Computed values

β-silicon nitride, nearest-neighbor P_Si–C_N pair, charge -1, spin 1/2, on the N site with 3 Si at a mean 1.74 Å, about Cs symmetry, nucleus: N with 2 Si at 1.68 to 1.71 Å and 1 P at 1.82 Å, 1.82 Å from the atom with the most spin, mean of 2 alike
functional: HSE06 hybrid DFT
remark: this charge is never the stable one
PAW-sphere p spin population of the atom: 0.075 electrons

TiI4 adsorbed on Si/Ti-terminated C54-TiSi2(131) (axes a < b < c)
functional: rev-vdW-DF2
remark: this method missed its lab check; some starts fell apart, so it may be short-lived
E_ads (negative if bound): -4.06 eV
formation energy relative to Ti(s), HI(g) and H2(g): -8.54 eV